1. GaBa (I4/mmm), (100) facet, 11.0 Å film: HSE06 hybrid DFT theoretical energy band gap 0.00 eV